GGA-PBEsol gives Hf2Ag (I4/mmm) an average volume per atom of 19.9 Å³ per atom.
Experiment gives CdSe (hexagonal, P63mc) an electron affinity of 4.95 eV. HSE predicts that the (10-10) surface plane of wurtzite cadmium(II) selenide (film 7.5 angstroms in thickness) has an electron affinity χ of 3.99 eV.
r²SCAN predicts that WMo3Te2S6 (Pm) (remark: doubtful) has a me* of 0.65 mₑ.
GGA-PBE gives a silicon atom occupying an arsenic lattice site (SiAs) (4-fold site) in As4 Fe1 Ni1 (R-3m) (1/16 substitution) (remark: doubtful: it includes the strain energy of another functional's geometry) a substitution energy E_sub of -0.14 eV.